Q: What does binary-encounter-Bethe (BEB) theory on G0W0 levels//ωB97X-D3(BJ) give for gaseous GaMe(vinyl) (name: methyl(vinyl)gallium) (remark: this method missed its lab check)?
A: The maximum total electron-impact ionization cross section is 12.1 Å².

Q: What does r2SCAN molecular dynamics give for one impact of a neutral 50 eV Kr atom on HfO₂(1̄11) (monoclinic, fluorinated, 18.3 F/nm²) (incident along the normal, on a line that passes 1.14 Å from F 1.0 Å above the top and 1.30 Å from Hf 0.5 Å below the top, slab at 0 K, at the moment of the greatest force on the projectile) (remark: one trajectory, not a mean)?
A: The instantaneous force on the projectile is 36.4 eV/Å, the d(projectile–nearest Hf) is 1.86 Å, the depth of the incident particle beneath the highest host atom (negative when above) is -0.54 Å and the projectile kinetic energy is 17.02 eV.

Task: estimate the HSE06 on r2SCAN geometries result for a Ga atom (bonded to 4 O at 1.80 to 1.92 Å) (the lower in coupling of 2 such) in a-In–Ga–Zn–O with cation ratio In:Ga:Zn = 1:2:1 (defect-free, quenched sample 5) (remark: such values missed their lab check; a learned potential made the glass).
Answer: ⁷¹Ga C_Q -13.4 MHz

Task: estimate the transition-state theory on RPBE with r2SCAN+rVV10's prefactor result for a single Mo adatom on Al(111) with 0.25 ML Zr substituted into the top layer (remark: not checked against measurements; a lower route may have been missed; the adatom is metastable, as it's lower once it enters or rearranges the surface; functionals disagree on its spin; the added element's arrangement is assumed; the prefactor is assumed, and may be tenfold off).
Answer: atomic exchange rate per path, adatom with surface atom, at 25 °C 55000 s⁻¹, atomic exchange rate per path, adatom with surface atom, at 100 °C 1.9e+06 s⁻¹, atomic exchange rate per path, adatom with surface atom, at 250 °C 1.1e+08 s⁻¹ and atomic exchange rate per path, adatom with surface atom, at 400 °C 1e+09 s⁻¹

Task: estimate the HSE06 ΔSCF on r2SCAN+rVV10 geometries result for a surface O atom (bonded to H and Zr; accepting an H bond from O; 0.4 Å above the adsorbate-free surface's top heavy atom) beside intact adsorbed H2O2 on hydroxyl-covered monoclinic ZrO₂(1̄11) with a bridging OH density of 4.5 × 10¹⁴ cm⁻² (coverage 0.75 per nm²) (remark: its lab check passed, but had no case like this; at best metastable, as a reacted form is lower; a bond of the surface opens).
Answer: O 1s binding energy (referenced to the vacuum level of the adsorbate-free surface, calibrated to one measured line) 535.93 eV and oxygen 1s core-electron binding energy shift (ΔCEBE) from the same level in the substrate 1.30 eV

Task: estimate the r2SCAN+rVV10 result for GeH4 adsorbed on hydroxylated β-Ga2O3(010), with 5.8 terminal OH and 5.8 bridging OH per nm² (coverage 0.73 per nm², intact) (remark: not checked against measurements).
Answer: adsorption energy (negative if bound) -0.35 eV

Q: What does r2SCAN+rVV10 give for initially clean Ag(100) after adsorption of 9.0 F atoms per nm² (1.33 nm² cell)?
A: The number of cleaved back bonds in the supercell is 0.

Task: estimate the HSE06 on r2SCAN geometries result for an O atom (bonded to 4 Ga; 2.64 Å from the defect) at interstitial H (charge -1; as H on metal; nearest metals Ga at 1.6 Å, Ga at 2.1 Å, In at 2.9 Å, Ga at 3.0 Å and Ga at 3.0 Å) in amorphous oxide of In and Ga in the atomic ratio 1:5 (remark: such values missed their lab check; a learned potential made the glass; usually not the lowest form at this charge).
Answer: oxygen-17 quadrupolar coupling C_Q -1.84 MHz

Q: What does rev-vdW-DF2 give for Ru(Me-amd)2(CO)2 adsorbed on Ru(10-15) precovered with 5.9 CH3 per nm² (1.69 nm² cell, Me-amd: N,N'-dimethylacetamidinate) (remark: the layer rearranges into a higher form than its reference, and a lower one may exist; the search may have missed a lower arrangement of the layer)?
A: The minimum Ru-Ru bond length between adsorbate and surface is 2.95 Å, the nearest-neighbour N_ads–Ru_surf distance is 2.02 Å, the nearest-neighbour C_ads–Ru_surf distance is 2.01 Å, the nearest-neighbour O_ads–Ru_surf distance is 2.23 Å, the maximum Ru-N bond length within the adsorbate is 2.33 Å and the maximum C-N bond length within the adsorbate is 1.47 Å.

Task: estimate the r²SCAN result for a Zn atom (with a share of the trapped electrons; neighbours O at 1.87, 2.00 and 2.49 Å; nearest metal Zn at 2.48 Å; 1.58 Å from the defect) at an O vacancy with one H 3.8 Å away (charge -1; as H on metal; the missing O was bonded to 1 In, 1 Ga and 2 Zn; the metals nearest to the vacant site are Zn at 1.6 Å, In at 1.6 Å, Zn at 2.1 Å, Zn at 2.4 Å and Ga at 2.9 Å) in a-In–Ga–Zn–O with cation ratio In:Ga:Zn = 1:1:4 (remark: such values missed their lab check; a learned potential made the glass; it may ionize in a larger cell; metals trap two of the electrons, and in HSE06 such forms are almost never as stable as charge +1).
Answer: nuclear quadrupole coupling constant C_Q of ⁶⁷Zn 39.1 MHz and asymmetry ηQ of the quadrupole coupling tensor 0.54

Task: estimate the HSE06 result for a substitutional lead impurity at the hafnium site in CdI2-type hafnium disulfide (remark: spin-orbit coupling matters here, and is left out; a charge may not be stable).
Answer: (-1/-2) double acceptor level above the valence band 0.95 eV and (-1/-2) double acceptor level below the conduction band 0.91 eV

Q: What does rev-vdW-DF2 give for the reaction Ti(CH3)Cl3* → TiCl3* + CH3* on Al-terminated Al3Ti(110) precovered with 3.6 CH3CH(CH2)CH3 per nm² (1.4 nm² cell) (remark: this method missed its lab check on clean surfaces' barriers; the barrier may be too high, as the path starts above the reactants' lowest state; the layer rearranges into a higher form than its reference, and a lower one may exist; a lower path may have been missed; DFT didn't follow the whole path)?
A: The activation barrier relative to the adsorbed reactant is 1.13 eV and the transition-state energy referenced to the vapor-phase reactant is 0.58 eV.

Q: What does r²SCAN give for the fluorine–aluminum complex (F_O–Al_Y) in cubic yttrium oxide in Ia3̄ (in its lowest form at each charge) (remark: not checked against measurements)?
A: The lowest of the three principal elastic dipole components, charge +1, Fermi level pinned to the VBM (positive = lattice dilation) is -13.7 eV, the middle eigenvalue of the elastic dipole tensor, charge state +1, EF at the valence band maximum (positive for lattice expansion) is -13.0 eV and the largest principal value of the elastic dipole tensor in charge state +1 with the Fermi level at the VBM (positive for lattice expansion) is -9.7 eV.

Q: What does r2SCAN with half a core hole give for an O atom (of a hydroxyl; neighbours Ga at 1.86 Å (which has 4 O), Ga at 1.88 Å (5 O); H at 0.994 Å; 0.99 Å from the defect) at interstitial H (charge +1; as a hydroxyl; nearest metals Ga at 2.5 Å, Ga at 2.6 Å, Ga at 2.8 Å, Ga at 2.9 Å and In at 3.1 Å) in amorphous In-Ga oxide (In:Ga = 1:2) (remark: such values missed their lab check; a learned potential made the glass; includes a lasting rearrangement of the glass)?
A: The oxygen K-edge absorption threshold shift ΔE relative to the same atom in the absence of the defect is 1.95 eV and the E_centroid(with defect) − E_centroid(without defect) for the same atom's O K-edge absorption is 1.69 eV.

Q: What does optB88-vdW//rev-vdW-DF2 give for the dissociation of adsorbed SiH₃Cl into adsorbed SiH₂Cl and H on the Cl-covered, Si-terminated CoSi₂(111) surface (9.9 Cl nm⁻²) (1.12 nm² cell) (remark: the same calculation in rev-vdW-DF2 missed its lab check on clean surfaces' barriers; the layer has a lower arrangement that the search missed; the surface itself rearranges; the layer rearranges into a higher form than its reference, and a lower one may exist; may include a further rebuilding of the surface; DFT didn't follow the whole path)?
A: The transition-state energy referenced to the vapor-phase reactant is 1.09 eV.

Task: estimate the r2SCAN+rVV10 result for an isolated slab with 6 metal-atom layers built from bulk antipolar Pbca Hf₀.₅Zr₀.₅O₂ in the (001) orientation (indexed on a 10.0 × 5.2 × 5.1 Å cell, Hf and Zr in alternate planes, with 2 HF taken up on each face per 53 Å² cell) (remark: not checked against measurements; sensitive to the arrangement of H; the k-mesh can miss a band edge).
Answer: ionization energy averaged over both surfaces 7.31 eV, electron affinity χ (two-surface average) 2.65 eV and calculated band gap (counting any surface states) 4.66 eV

Q: What does DD-PBE0 on HSE06 geometries give for the zirconium–nitrogen complex (Zr_Al–N_O) in α-alumina (charge +1, spin 1/2, about C1 symmetry)?
A: The total spin-up minus spin-down population of the Al atoms is 0.01 electrons, the total spin-up minus spin-down population of the N atoms is 0.83 electrons, the total spin-up minus spin-down population of the O atoms is 0.14 electrons and the total spin-up minus spin-down population of the Zr atoms is 0.02 electrons.

Task: estimate the r²SCAN result for a Ga atom (bonded to 4 O; 2.51 Å from the defect) at interstitial H (charge +1; as a hydroxyl; nearest metals Ga at 2.5 Å, Zn at 2.6 Å, Ga at 3.2 Å, Zn at 3.3 Å and Ga at 3.3 Å) in amorphous Ga-Zn oxide (Ga:Zn = 2:1) (remark: not checked against measurements; a learned potential made the glass; includes a lasting rearrangement of the glass; without the cell's charged background, about 0.2 eV higher per unit of positive charge; with the core hole its sign may differ).
Answer: Ga 1s binding energy shift without final-state effects, relative to the Ga average in the defect-free film 0.55 eV and initial-state Ga 1s core-level shift (CLS) from the same atom's binding energy in the pristine structure 0.15 eV

Task: estimate the result of a mean-field microkinetic model on optB88-vdW//rev-vdW-DF2 (worse than guessing on published processes) for thermal ALD of RuAl on Al/Ru-terminated RuAl(110) from Ru(Me-amd)2(CO)2, then Al(CH3)3 (doses: 10 Pa for 2 s then 100 Pa for 10 s, with 5 s purges, Me-amd: N,N'-dimethylacetamidinate) (remark: this model missed its lab check; the precursor already loosens a ligand as it lands; the model has no sink for the precursor's carbon, so any that stays limits growth; no growth of RuAl, with solid C favoured; that may be false, as this functional puts deposition too far uphill).
Answer: net growth per cycle (GPC) of Al at 100 °C 0.00 atoms/nm², net growth per cycle (GPC) of Ru at 100 °C 0.00 atoms/nm², net growth per cycle (GPC) of Al at 300 °C 0.11 atoms/nm² and net growth per cycle (GPC) of Ru at 300 °C 0.00 atoms/nm²

Task: estimate the harmonic transition-state theory on r2SCAN+rVV10//rev-vdW-DF2 result for the reaction MoCp2Cl2* → Mo(cyclo[CCHCHCHCH])CpCl2* + H* on Mo(110) precovered with 9.1 CO per nm² (1.75 nm² cell) (remark: the same calculation in rev-vdW-DF2 missed its lab check on clean surfaces' barriers; an adsorbed state may be short-lived; may be too fast, as any rise to the separated fragments isn't counted).
Answer: log10 of the forward rate constant in s⁻¹ at 200 °C 0.0, log10 of the forward rate constant in s⁻¹ at 300 °C 2.2 and log10 of the forward rate constant in s⁻¹ at 400 °C 3.7

Q: What does HSE06-D3(BJ)//r2SCAN+rVV10 with a ωB97M-V cluster correction give for the etch step (*CH2)(*O)2SiF + HF(g) + NH3(g) → (*CH2)(*O)SiF2 + *OH + NH3(g) (HF breaking the Si-O back bond, with NH3 as the proton's relay; CH2 in place of one of the site's O neighbours) on hydroxylated (101) face of α-cristobalite (SiO₂) bearing 4.9 Q³ silanols per nm² (1.63 nm² cell) (remark: not checked against measurements; a proton is already shared or passed in the adsorbed state)?
A: The total adsorption energy of the two co-adsorbed reactants (negative for exothermic adsorption) is -1.76 eV.

Q: What does RPBE on r2SCAN+rVV10 geometries give for a Pca2_1 Hf₀.₅Zr₀.₅O₂(111) ferroelectric capacitor with Ir(111) electrodes under short-circuit boundary conditions (6 cation planes thick, ordered alloy, fcc Ir strained to fit the film, abrupt single-domain model, polarization counted from cubic fluorite, polarized from bottom to top, with one O vacancy in the outermost layer at the top interface, one per 45 Å², neutral cell) (remark: not checked against measurements)?
A: The vacancy formation energy E_f (O₂ reference at 0 K, no correction) is 2.69 eV.

Q: What does r2SCAN ΔSCF on r2SCAN+rVV10 geometries give for an In atom (bonded to 3 C, and to N of the surface) of intact adsorbed InMe3 on AlN(10-10), with one NH2 on each top Al and one H on each top N (coverage 1.08 per nm²) (remark: its lab check passed, but had no case like this; its calibration, in a metal, may not carry over)?
A: The In 3d5/2 binding energy (referenced to the vacuum level of the adsorbate-free surface, calibrated to one measured line) is 447.86 eV.

Q: What does PBEsol on r2SCAN geometries give for a substitutional calcium impurity at the osmium site in OsAl in Pm3̄m (remark: not checked against measurements)?
A: The solution energy of Ca relative to bulk Ca and bulk Os is 2.16 eV.